Calculated properties

According to r2SCAN, a small electron polaron in Ra2B5O9I in Pnn2 has a trapping energy of 0.52 eV, a level below conduction band of 1.75 eV and a distortion energy of 1.23 eV. According to r2SCAN+rVV10, a (010) slab of C4H14MnN8O6 in P-1 (top layer O (out of HO), then H (out of HO) and H) has a calculated gap at face of 0.49 eV.